DFT results

crystal; space group; functional; remark; result
Sn12MgCa3; P4/mmm; DFT-r2SCAN; -; DOS at EF with SOC 0.33 per eV per atom
IrRuMnGe; F-43m; DFT-r2SCAN; -; DOS at EF with SOC 0.35 per eV per atom
TmRb2Te3O12; R-3m; DFT-r2SCAN; 4f levels left out; DOS at EF with SOC 0.32 per eV per atom
SnCuHf4C2; P-6m2; DFT-r2SCAN; -; DOS at EF with SOC 0.62 per eV per atom
Mg5Au2In4; Pbam; DFT-r2SCAN; -; DOS at EF with SOC 0.33 per eV per atom
Pd7Sb; Fm-3m; DFT-r2SCAN; -; DOS at EF with SOC 1.09 per eV per atom
Pd3MnSr2Sb4; P-4m2; DFT-r2SCAN; -; DOS at EF with SOC 0.32 per eV per atom
Ga8Pt3Sr3; Immm; DFT-r2SCAN; -; DOS at EF with SOC 0.24 per eV per atom
ZnIrRuNb; F-43m; DFT-r2SCAN; -; "DOS at EF with SOC 0.06 per eV per atom; cohesive energy with SOC 5.58 eV atom⁻¹"
TiHf2N2; Pnma; DFT-r2SCAN; -; "DOS at EF with SOC 0.35 per eV per atom; cohesive energy with SOC 6.87 eV atom⁻¹"
Cr4TaTi; F-43m; DFT-r2SCAN; -; "DOS at EF with SOC 0.54 per eV per atom; cohesive energy with SOC 4.31 eV atom⁻¹"
Sn4PtPdLa2; Pm; DFT-r2SCAN; -; DOS at EF with SOC 0.39 per eV per atom